Computed values

Crystal  Symmetry  Case  Functional  Remark  Result
NbF4  I4/mmm  ultrathin sheet, 1 layer  PBEsol+DMFT  -  computed energy band gap 1.07 eV
Bi2SeSCl2  Pmc21  -  r2SCAN+D3(BJ)  -  hole effective mass (harmonic mean over directions) 2.042 m_0
YMn2GeSi (100) surface  I4mm  7.7 Å film  HSE06  doubtful  electron work function 4.20 eV
W3Pd  Pm-3n  -  r²SCAN  -  mass density 17.45 g cm⁻³; mean NN distance 2.575 Å; cell parameter a 5.003 Å; mean Pd–neighbor distance (12 nearest neighbors) 2.797 Å
YFeC  P4_2/mmc  substitutional Sr on the Y site (Sr_Y), 1 in 8  GGA-PBEsol  -  N(E) within ~0.4 eV of EF 0.797 states/eV per atom; DOS spin polarization near EF -36.11 %; largest single-site spin moment (m_max) 1.234 Bohr magnetons
Hf2GaSi2  C2/m  -  BEEF-vdW  -  average volume per atom 17.0 Å3/atom
AlGa3Ge4O14  P1  -  GGA-PBEsol  -  ΔHf -1.95 eV/atom
La6NbO12  R-3  substitutional Se on the O site (Se_O) (next to 4 La), 8.33% Se  r²SCAN  doubtful: the result may have an error that comes from the set-up or the analysis  mean distance between the dopant and its 4 nearest neighbours 2.927 Å
SnGe10Si  P3m1  neutral Sn vacancy, 48-atom cell, from the pure elements  PET-OMAD-S (machine-learned potential)  -  formation energy E_f 1.30 eV
Zr5Si2As  Fmmm  neutral interstitial Si (Si_i), 32-atom cell  GGA-PBEsol  -  N(E) within ~0.4 eV of EF 0.685 states/eV per atom
Hf2Nb3TiC6 (100) surface  C2/m  9.5 Å film  HSE06  doubtful: it includes the strain energy of another functional's geometry  surface energy 3.72 J m-2
MoCoSi (110) surface  F-43m  7.8 Å film  GGA-PBEsol  -  mean NN distance 2.300 Å; vertical distance between the film's topmost and bottommost nuclei 6.049 Å; minimum nearest-neighbour distance 2.242 Å